| Compound | Symmetry | System | Functional | Migration barrier in all three directions [eV] |
|---|---|---|---|---|
| infinite-layer SrCuO2 | P4/mmm | O migration by the vacancy mechanism, path: the easiest that leads in all three directions | r2SCAN on a learned potential's paths | 1.19 |